Simulation summary

| compound | symmetry | case | method | result |
|---|---|---|---|---|
| PbBrI(0 0 1) surface | No. 62 | 10.6 Å thick film | GW (G₀W₀@r²SCAN) | computed smallest direct gap 3.824 eV |
| Al₄GaP₂As₃ | No. 119 | - | DFT-PBEsol | computed smallest direct gap 1.436 eV |
| MoCs₂O₂S₂(0 0 1) surface | No. 15 | 8.7 Å thick film | DFT-HSE06 | computed smallest direct gap 3.606 eV |
| Ga₄In₂Te₃S₃ | No. 8 | - | HSE06+D3(BJ) | computed smallest direct gap 1.887 eV; hole mass (harmonic mean over directions) 0.672 m_e |
| thortveitite-type scandium pyrogermanate | - | - | DFT (LDA) | computed smallest direct gap 4.470 eV |
| Hg₂Cd₂MgSe₅ | No. 119 | - | DFT-HSE06 | computed smallest direct gap 0.958 eV |
| Sr2VN3 | C2/c | - | DFT-HSE06 | computed smallest direct gap 2.564 eV |
| Ag₃BrI₂(1 0 0) surface | No. 44 | 11.3 Å thick film | DFT-HSE06 | computed smallest direct gap 2.661 eV |
| Si₂GeSn(1 1 0) surface | No. 42 | H-capped slab of thickness 13.0 Å | mTASK | computed smallest direct gap 1.624 eV |
| Ca2AsI | R-3m | (11-20) surface, 8.7 Å film | r²SCAN+rVV10 | computed smallest direct gap 1.684 eV |
| LaPSe | Pnma | (110) surface, 10.3 Å film | HISS+SOC | computed smallest direct gap 1.304 eV |
| K2Li2SnTe4 | - | (110) film, about 9 Å thick (on the ordered crystal's own axes), with Se for the outermost Te | DFT-HSE06 | computed smallest direct gap 2.328 eV |